Calculations on alpha-O (C2/m) (at 3 GPa) with MN15-L yield a net spin moment of 1.00 μB/atom. Calculations on Mg2LiInS4 (I-42m) with HISS yield a calculated smallest direct gap of 4.335 eV. With r2SCAN, we obtain for ordered Ba0.5Ca0.5Ge2O5 (P1, #1) a mean nearest-neighbour (NN) distance of barium for a coordination number of 8 of 2.686 Å. With PBEsol, we obtain for TiTaMoRu (P4mm) a K0 of 233 GPa.